Calculated properties

At the binary-encounter-Bethe (BEB) theory on G0W0 levels//ωB97X-D3(BJ) level, gaseous Ni(CO)2(N2) (name: dicarbonyl(dinitrogen)nickel) (remark: not checked against measurements) shows a total ionisation cross section σ_ion for 8 eV electrons of 0.00329 Å², a total ionisation cross section σ_ion for 10 eV electrons of 0.477 Å², a total ionisation cross section σ_ion for 12 eV electrons of 1.00 Å², a total ionisation cross section σ_ion for 15 eV electrons of 1.69 Å², a total ionisation cross section σ_ion for 20 eV electrons of 3.70 Å² and a total ionisation cross section σ_ion for 30 eV electrons of 7.55 Å².
According to r²SCAN ΔSCF on r²SCAN+rVV10 geometries, an N atom (bonded to 2 C and Hf) of intact adsorbed Hf(NEtMe)4 on pristine TiN(100) (surface concentration Γ = 0.56 nm⁻²) (remark: its lab check passed, but had no case like this) has a N 1s initial-state shift vs. the substrate line of -0.06 eV.
According to DFT-PBEsol, antipolar orthorhombic (Pbca) ZrO2 (clamped to the polar phase's (101) plane at -1% biaxial strain, in its own lowest orientation) (remark: not checked against measurements) has a minimum pseudocubic lattice parameter of 5.000 Å, an intermediate-length cell edge in the pseudocubic setting of 5.062 Å and a longest pseudocubic lattice parameter of 5.242 Å.
According to r²SCAN on HSE06 geometries, S_N-V_Ga in GaN (charge +1, spin 3/2, about C3v symmetry, nucleus: Ga with 4 N at 1.93 to 1.94 Å, 1.94 Å from the atom with the most spin, mean of 3 alike) (remark: the ground state is unsure) has an e²qQ/h for ⁶⁹Ga of 10.1 MHz and an atomic spin population (Voronoi partitioning) of -0.003 electrons.
According to rev-vdW-DF2, H substituting for one Ti atom 1.0 Å beneath the Si-terminated (021) surface of C49-TiSi2 (axes a < c < b, H sits at the side of the vacancy, whose formation is included) (remark: the real surface would probably be partly covered by its own adatoms; metastable, as the impurity lies lower away from the site) has a perpendicular height of hydrogen measured from the outermost atoms of the clean surface of 0.20 Å, a deviation of the hydrogen atom from the regular lattice position of 2.28 Å, a nearest H–Si separation of 1.77 Å, a nearest H–Ti separation of 1.95 Å, an AIM atomic charge q_H of -0.44 e and a maximum displacement of the host atoms of 0.16 Å.
According to PBEsol (partly with r²SCAN force constants) + T-matrix and Boltzmann transport, a Cd_Si center in beta-Si3N4 (defects of charge -2 at 1×10²⁰ cm⁻³, no scattering by free electrons or holes, mean over crystal directions) (remark: the same calculation in r2SCAN missed its lab check on dopants that give free carriers; this method makes the pure crystal's conductivity far too high) has a lattice thermal conductivity at 300 K with defect scattering from the mass difference only of 75.5 W/m-K.
At the DD-PBE0 on HSE06 geometries level, Li_Al-H_i in AlN (charge 0, spin 1/2, about Cs symmetry, nucleus: Al with 4 N at 1.87 to 1.93 Å and 1 Li at 2.62 Å, 1.93 Å from the atom with the most spin) shows a ²⁷Al nuclear quadrupole coupling constant (NQCC) of 7.70 MHz and an atomic spin population (Voronoi partitioning) of 0.001 electrons.
At the DFT-r2SCAN level, an O atom (bonded to 2 In and 1 Ga at 1.78 to 2.18 Å) in amorphous In-Ga-Zn oxide (In:Ga:Zn = 3:1:1) (defect-free, quenched sample 5) (remark: such values missed their lab check; a learned potential made the glass) shows a ¹⁷O C_Q of 4.52 MHz and an asymmetry η_Q of the quadrupole coupling tensor of 0.79.
At the rev-vdW-DF2 level, atomic O on NbSi2(10-12), Si termination, precovered by 13.7 Si per nm² (in-plane cell area 1.53 nm²) (remark: the layer has a lower arrangement that the search missed) shows a d(O_ads–Si_surf), shortest of 1.70 Å.
According to HSE06 on r²SCAN+rVV10 geometries, a vacuum-separated HfO2 (110) slab containing 6 cation planes and constructed from the tetragonal structure (space group P42/nmc) (Miller indices referred to a 3.6 × 3.6 × 5.2 Å cell, 1 NH3 adsorbed per 26 Å² surface cell on each side) (remark: not checked against measurements; it may have no barrier to the lower form; sensitive to the arrangement of H; only metastable) has a magnitude of the vacuum-level step across the film of 0.02 eV.
According to r²SCAN+rVV10//rev-vdW-DF2, CH3CH(CH2)CH3 adsorbed on Al/Ru-terminated RuAl(110) (in-plane cell area 1.01 nm²) (remark: not checked against measurements; a forced packing, past saturation; the slab's lower magnetic state isn't used) has an adsorbate formation energy averaged over the layer, 5.9 nm⁻², with chemical potentials set by CH4(g) and H2(g) of 3.02 eV, an adsorbate formation energy averaged over the layer, 6.9 nm⁻², with chemical potentials set by CH4(g) and H2(g) of 3.95 eV and an adsorbate formation energy averaged over the layer, 7.9 nm⁻², with chemical potentials set by CH4(g) and H2(g) of 5.04 eV.
At the r²SCAN+rVV10 level, the ligand transfer F* + SiBr4 → Br* + SiFBr3, which hands Br to a top Al atom (originally bonded to 2 O and 2 F) on amorphous Al2O3 with 7.2 F/nm² (surface area of 1.11 nm² per cell) (remark: this method missed its lab check on barriers; one patch of a glass that a learned potential made; the surface is metastable, as it has a lower form) shows a barrier height measured from the adsorbed state of 0.73 eV, a transition-state energy relative to the separated reactants of 0.06 eV, an activation energy of the reverse reaction, measured from the adsorbed products of 0.75 eV and an overall barrier height with desorption, max(E_j − E_i) for state j after state i of 0.73 eV.
At the DFT-HSE06 level, an Os_Ga center in beta-Ga2O3 (charge +2, spin 3/2, on the Ga site with 6 O at a mean 2.00 Å, about Cs symmetry, nucleus: Ga with 4 O at 1.81 to 1.93 Å, 3.47 Å from the atom with the most spin, mean of 2 alike) shows an e²qQ/h for ⁶⁹Ga of 29.6 MHz, an asymmetry of the EFG tensor of 0.17, an atomic spin population (Voronoi partitioning) of 0.004 electrons, a s-projected spin magnetization within the atom's PAW sphere of 0.001 electrons, a net p-electron spin within the atom's projector augmented-wave sphere of 0.002 electrons and an integrated d spin density inside the atomic PAW sphere of 0.001 electrons.
According to HSE06//r²SCAN+rVV10, the 4H-SiC(000-1) surface with every top-layer C capped by one H, after 9.2 H per nm² are exchanged for F (surface area of 0.98 nm² per cell) (remark: a rebuilt layer, which a real surface needn't reach; on the hexagonally stacked one of this polytype's two terraces; r2SCAN+rVV10 missed its lab check on level shifts; this coverage is unstable against its neighbours, or a lower structure was missed) has a shift of the vacuum level from the unmodified surface, relative to the potential deep in the slab of 3.86 eV.
At the vdW-DF2 level, aniline adsorbed on bare tetragonal W2N(001), of the β-Mo2N type (not dissociated, surface concentration 0.68E14 cm-2) (remark: the surface is metastable, as it has a lower form) shows a length of the shortest adsorbate-to-surface C-W bond of 2.33 Å.
At the r²SCAN+rVV10 level, Zn substituting for Al at the coincidence interface of Al-terminated θ-CuAl2(001) with two sheets of graphene (substituting on the most open Al site, one solute atom per 1.08 nm², matched at 3:20 surface cells, rotated by 15°, graphene strained by 3.5% and -0.4%) (remark: not checked against measurements; an idealized interface, with no sites tried inside the graphene) shows a ΔE_seg from a substitutional site in bulk CuAl2 (negative = attractive) of -0.19 eV.
According to DFT-r2SCAN, an O atom (bonded to 2 Ga and 1 Zn; to 2 Ga and 2 Zn without the defect; 3.31 Å from the defect) at interstitial H (charge +1; as a hydroxyl; nearest metals Zn at 2.4 Å, In at 2.6 Å, Zn at 2.8 Å, Ga at 3.2 Å and Ga at 3.4 Å) in amorphous phase of In-Ga-Zn-O with 3:2:1 cation stoichiometry (remark: such values missed their lab check; a learned potential made the glass) has a ¹⁷O C_Q of -4.75 MHz and an asymmetry η_Q of the quadrupole coupling tensor of 0.81.
At the DFT-HSE06 level, H_i in the interface region of Al2O3 on In-terminated InP(001) (9.1 Å into the InP from interface 1, the upper cation-terminated (001) face of InP against Al2O3, bonded to 1 P at charge +1, bonded to 1 In at charge -1) (remark: one site in one model) shows a total spin moment in charge state +1 of 0.00 μ_B, a distance from the H atom to its nearest bonded neighbor, P, in the +1 charge state of 1.420 Å and an intrinsic atomic orbital charge, H atom, q = +1 of -0.03 e.
According to DFT-r2SCAN, the tin-containing Σ = 13 (431)[-111] symmetrical tilt boundary in body-centred cubic Mo (0.99 solute atoms/nm²) (remark: this method missed its lab check) has an E_seg at the most stable site (reference: most stable site in bulk Mo, negative = bound) of -0.74 eV.
According to ωB97M-V/SMD//B3LYP-D4, the aqueous cleavage of the Sn-O bond of Sn(OH)3-OSn(OH)2CH3 (a cluster model of a tin-oxo resist) by acid hydrolysis with H3O⁺ (3 additional explicit water molecules, 1 M etchant, hydrolysis) (remark: this method missed its lab check; the metal has fewer neighbors than in many solids, so may react far more easily than its film; the metal may hold too few waters; ωB97M-V's barriers on metals are below measured ones; forms with a further bridge, which can be much lower, were left out) has a ΔG‡(25 °C, largest rise from reactants or any earlier minimum) of 35.0 kJ/mol and a log10 of the per-bond transition state theory rate in s⁻¹ at 25 °C in 1 M etchant of 6.7.
At the RPBE level, CuBe (Pm-3m) (in tension along [110], other stresses relaxed) (remark: the same calculation in r2SCAN missed its lab check; in r2SCAN an instability sets in before the peak) shows an ideal tensile strength (first maximum of the true stress) of 25.7 GPa.
According to DFT-r2SCAN, an O atom (bonded to 3 In and 1 Zn at 2.04 to 2.31 Å) in amorphous In-Ga-Zn oxide (In:Ga:Zn = 2:3:1) (defect-free, quenched sample 4) (remark: such values missed their lab check; a learned potential made the glass) has a ¹⁷O C_Q of -3.88 MHz and an asymmetry η_Q of the quadrupole coupling tensor of 0.23.
At the r²SCAN+rVV10//rev-vdW-DF2 level, the adsorbed-state conversion of Hf(NH2)Cl into Hf(HCl)(NH) on (100)-oriented HfN with hafnium/nitrogen surface termination (remark: the same calculation in rev-vdW-DF2 missed its lab check) shows an activation barrier relative to the adsorbed reactant of 3.80 eV.
At the DFT-HSE06 level, a Cd_Zr center in zircon-type ZrSiO4 (using elemental reference phases for the atomic chemical potentials) (remark: a hybrid suits this metal reservoir poorly; not checked against measurements) shows a midgap formation energy of 8.49 eV, a most stable charge state with the Fermi level at midgap of -2 e, a formation energy at the VBM for charge state 0 of 12.93 eV and a formation energy at the VBM for charge state -2 of 14.95 eV.
According to DFT-r2SCAN, Mg_B-H_i in zinc-blende BN (charge -2, Cs symmetry, local vibrational mode: the 3rd highest of 3, a bend or wag of H across its bond to B) has a fraction of the mode's kinetic energy localized on the defect's H atom of 0.92 and an angle of the mode eigenvector to a ⟨110⟩ axis at the defect's hydrogen atom of 0 deg.
At the r²SCAN ΔSCF on HSE06 geometries level, an O atom (bonded to 2 Ge at 1.74 to 1.77 Å with an angle of 132°; 3.3 Å from the defect's centre; 0.6 Å into the amorphous GeO2 from the interface) at a Ge dangling bond (backed by three Ge) (charge 0; spin moment 1 μB; 0.9 Å into the Ge from the interface) in a stack of GeO2 on Ge(110) (remark: atoms' shifts narrowly missed their lab check; one small model of the interface; the mean of any spin-split line) shows an O 1s core-level shift relative to the same atom in the defect-free structure of -0.05 eV.
At the HSE06 ΔSCF on r²SCAN+rVV10 geometries level, a C atom (in C2H2F3O2; bonded to 3 F and C) of reacted CF3COOH (turned into C2H2F3O2 (with H from the slab, on Si)) on H-capped Si(111) with H bonded 1:1 to the top-layer Si atoms (surface concentration Γ = 0.87 nm⁻²) (remark: other products may be lower) shows a BE(C 1s) relative to E_vac of the surface prior to adsorption (single-line experimental calibration) of 297.24 eV.
At the DD-RSH-CAM level, a P_S center in zinc-blende ZnS shows a shortest P–Zn bond length, q = -1 of 2.28 Å and a P displacement from the ideal lattice site, charge state -1 of 0.01 Å.
At the DFT-r2SCAN level, an In atom (bonded to 5 O at 2.03 to 2.54 Å) in amorphous In-Zn oxide (In:Zn = 1:1) (defect-free, quenched sample 5) (remark: such values missed their lab check, which had only other elements; a learned potential made the glass) shows a C_Q (e²qQ/h) of ¹¹⁵In of 361 MHz and an asymmetry η_Q of the quadrupole coupling tensor of 0.58.
At the HSE06 ΔSCF on r²SCAN geometries level, an O atom (neighbours In at 2.15 Å (which has 6 O), In at 2.20 Å (5 O), In at 2.25 Å (6 O), In at 2.28 Å (6 O)) in a-In2O3 (quenched sample no. 6, free of defects) (remark: not checked against measurements; a learned potential made the glass) shows an O 1s BE shift vs. mean O BE of the defect-free film of 0.10 eV.
According to ωB97M-V/SMD//B3LYP-D4, the aqueous cleavage of the Si-O bond of Si(OH)2F-OH by water (3 further explicit waters, in pure water, associative path) (remark: this method missed its lab check; in ωB97M-V/SMD it lies below a neighboring minimum, so is no barrier from that side) has a Gibbs free energy of TS3 (H transfer) relative to the separated reactants at 25 °C of 43.0 kJ/mol.
According to HSE06 ΔSCF on r²SCAN+rVV10 geometries, a surface O atom (bonded to Ga, and to Mo of the adsorbate; 1.3 Å below the adsorbate-free surface's top heavy atom; one of 2 alike) beside the adsorbed product of the step O-H* + O-MoF5* → (O)2MoF4* + HF (earlier: MoF6 binds at O-H and loses F as HF) on InGaZnO4 (amorphous, 6.9 surface OH per nm²) (surface concentration Γ = 0.86 nm⁻²) (remark: its lab check passed, but had no case like this; one small patch, and a learned potential made the glass; the surface is metastable, as it has a lower form; the product may have lower forms; less sure, as electrons probably drifted into a level that the hole pulls down) has a BE(O 1s) relative to E_vac of the surface prior to adsorption (single-line experimental calibration) of 536.56 eV and a XPS chemical shift of O 1s from the substrate component of 2.03 eV.